At the r²SCAN+D3(BJ) level, Ga8S8Te3Se (space group Pmm2) (remark: doubtful: it includes the strain energy of another functional's geometry) shows a ΔE_mix vs. I41md Ga2S2Te and I41md Ga2S2Se of 2.001 meV per atom.